DFT results

According to r²SCAN, the (010) facet of MgNa2GeO4 [Pc] has a surface energy σ of 0.84 J/m². At the r²SCAN+rVV10 level, the (001) facet of TiCd2Te4 [I-4] shows a surface energy σ of 0.33 J/m².